zinc-blende GaN [#216] / GW (G0W0 from LDA) / theoretical smallest direct gap 3.037 eV; vs observed: band gap 3.23 eV (zincblende, 298 K)